Simulation summary

When Ga₂AlP₃ in I4̄m2 is calculated with r2SCAN, the calculated band gap Eg is 1.92 eV.